With B3LYP-D4/C-PCM with no outer waters, we obtain for the monocation [Co(NH3)3(OH)]⁺ in water solution (tetrahedral, quartet) a shortest bond length from Co to ammonia of 2.073 Å, a longest bond length from Co to ammonia of 2.079 Å and a Co–O(hydroxo) bond length of 1.911 angstrom.